Computed values

With PBEsol, we obtain for Ca4In3 (R-3) a N(E) within ~0.4 eV of EF of 0.540 states/eV per atom, a VRH shear modulus G of 21.00 GPa, an E_VRH of 52.53 GPa, a C11 of 70.20 GPa, a C12 of 21.70 GPa and a C13 of 13.98 GPa.
Calculations on Ru3RhAl4 (P4/mmm) with r²SCAN+SOC (remark: doubtful) yield a N(E) within ~0.4 eV of EF of 0.545 states/eV per atom.
Calculations on Ba2Mg6Ge3 (P-62m) with HSE06 yield a N(E) within ~0.4 eV of EF of 0.299 states/eV per atom.
With PBEsol, we obtain for Sr₃Ag₂In₉ (C2/m) a N(E) within ~0.4 eV of EF of 0.293 states/eV per atom.
Calculations on CaFeNiSi2 (I-4m2) with HSE06 yield a N(E) within ~0.4 eV of EF of 0.263 states/eV per atom.
With HSE12s, we obtain for Heusler HfCu₂Al (Fm-3m) a N(E) within ~0.4 eV of EF of 0.254 states/eV per atom.
With r²SCAN+SOC, we obtain for gold at the tin position (AuSn) in Pd₂Sn (Pnma) (sublattice concentration 1/8) a N(E) within ~0.4 eV of EF of 0.313 states/eV per atom.
With HSEsol, we obtain for Ba₂ScP₂ (C2/c) a N(E) within ~0.4 eV of EF of 0.506 states/eV per atom.
With PBEsol, we obtain for a neutral ruthenium vacancy defect (Va_{Ru}) in V₅RuSi₂ (P-4m2) (calculated in a cell of 32 atoms) a N(E) within ~0.4 eV of EF of 0.781 states/eV per atom.
Calculations on cadmium at the indium position (CdIn) in SrScPt₂In (I-4m2) (sublattice concentration 1/5) with r2SCAN yield a N(E) within ~0.4 eV of EF of 0.605 states/eV per atom.
With r2SCAN, we obtain for silver at the nickel position (AgNi) (next to 4 Co, 4 Fe and 4 Ni) in MnFeCo₂Ni₄ (P4mm) (sublattice concentration 1/16) a N(E) within ~0.4 eV of EF of 0.699 states/eV per atom, a spin polarisation of the electronic states near the Fermi level of -53.92 %, a M_tot per cell of 49.88 Bohr magnetons and a maximum atom-resolved spin moment of 3.576 Bohr magnetons.
Calculations on BaMoF₆ (R-3) with r²SCAN+rVV10 yield a N(E) within ~0.4 eV of EF of 0.463 states/eV per atom, a spin polarisation of the electronic states near the Fermi level of 100 % and a maximum atom-resolved spin moment of 1.291 Bohr magnetons.
Calculations on phosphorus at the carbon position (PC) in TaMo₄CN₄ (P3m1) (sublattice concentration 1/4) with HSE06 yield a N(E) within ~0.4 eV of EF of 0.330 states/eV per atom.
Calculations on Ag₄BiSb (F-43m) with HSE06 (remark: doubtful) yield a N(E) within ~0.4 eV of EF of 0.361 states/eV per atom.
With optB86b-vdW, we obtain for manganese at the titanium position (MnTi) (site 1 of 2) in ZrTi₂N₃ (P-3m1) (dopant: Mn, 25%) a N(E) within ~0.4 eV of EF of 0.497 states/eV per atom, a spin polarisation of the electronic states near the Fermi level of -25.15 %, a M_tot per cell of 1.266 Bohr magnetons and a maximum atom-resolved spin moment of 1.397 Bohr magnetons.
With r2SCAN, we obtain for nickel at the copper position (NiCu) (site 3 of 5) in RhPt₃Cu₁₂ (P4/mmm) (dopant: Ni, 4.17%) a N(E) within ~0.4 eV of EF of 0.609 states/eV per atom.
Calculations on SrCuAs (P6₃/mmc) with PBEsol yield a N(E) within ~0.4 eV of EF of 0.172 states/eV per atom.
Calculations on hafnium at the titanium position (HfTi) in anti-rutile dititanium nitride (dopant: Hf, 6.25%) with HSE06 yield a N(E) within ~0.4 eV of EF of 0.351 states/eV per atom.
Calculations on a neutral arsenic vacancy defect (VAs) in Pd₄Cu₃As (I4/mmm) (calculated in a cell of 32 atoms) with HSE06 yield a N(E) within ~0.4 eV of EF of 0.251 states/eV per atom.
Calculations on Rh substituting for Pt (site 3 of 3) in Pt3Al (P4/mbm) (1 in 24) with r²SCAN+SOC yield a N(E) within ~0.4 eV of EF of 0.543 states/eV per atom.
With PBEsol, we obtain for a neutral gallium vacancy defect (VGa) (3-fold site) in Ba₆Ga₅N (R-3c) (calculated in a cell of 24 atoms) a N(E) within ~0.4 eV of EF of 0.558 states/eV per atom.
Calculations on a neutral barium vacancy defect (VBa) (site 1 of 2) in Ba₃Ti₂InO₉ (P-3m1) (calculated in a cell of 30 atoms) with PBEsol yield a N(E) within ~0.4 eV of EF of 0.585 states/eV per atom, a spin polarisation of the electronic states near the Fermi level of -45.82 %, a M_tot per cell of 3.958 Bohr magnetons and a maximum atom-resolved spin moment of 0.426 Bohr magnetons.
Calculations on niobium at the ruthenium position (NbRu) in modified-fluorite ruthenium dioxide (sublattice concentration 1/8) with PBEsol yield a N(E) within ~0.4 eV of EF of 0.578 states/eV per atom.
Calculations on a neutral Nb-on-Au antisite in NbAu2 (I4/mmm) (27-atom cell) with r2SCAN yield a N(E) within ~0.4 eV of EF of 0.643 states/eV per atom.
With r2SCAN, we obtain for zinc at the gallium position (ZnGa) (10-fold site) in MoGa₅ (C2/c) (sublattice concentration 1/30) a N(E) within ~0.4 eV of EF of 0.235 states/eV per atom.
With PBEsol, we obtain for tellurium at the sulfur position (TeS) in famatinite (Cu₃SbS₄) (sublattice concentration 1/16) a N(E) within ~0.4 eV of EF of 0.366 states/eV per atom.
Calculations on a neutral zirconium vacancy defect (VZr) (site 2 of 3) in Zr₃Ti₄NiSi₈ (Pm) (calculated in a cell of 32 atoms) with r2SCAN yield a N(E) within ~0.4 eV of EF of 0.474 states/eV per atom.
Calculations on gallium at the germanium position (GaGe) (4-fold site) in germanium monosulfide (Amm2) (sublattice concentration 1/12) with HISS yield a N(E) within ~0.4 eV of EF of 0.114 states/eV per atom.
With HISS, we obtain for a neutral Ta vacancy in TiTaAl4 (I-4m2) (24-atom cell) a N(E) within ~0.4 eV of EF of 0.310 states/eV per atom.
With PBEsol, we obtain for nickel at the indium position (NiIn) in rock-salt indium arsenide (Fm-3m) (sublattice concentration 1/16) a N(E) within ~0.4 eV of EF of 0.502 states/eV per atom.
With r2SCAN, we obtain for LaIr₂GeSi (I4mm) a N(E) within ~0.4 eV of EF of 0.354 states/eV per atom.
With WC, we obtain for Si substituting for Ga (site 1 of 3) in Sr2Cu3Ga4Ge (P-4m2) (12.5% Si) a N(E) within ~0.4 eV of EF of 0.385 states/eV per atom.